* gaseous tris(acetylacetonato)aluminium (Al(acac)3), Al atom (bonded to 6 O), isolated molecule: RPBE ΔSCF on r²SCAN+rVV10 geometries (remark: its lab check passed, but lacked some of these elements) ΔE_B(Al 2p3/2) relative to Al bound to 3 Cl in AlCl3(g) -3.31 eV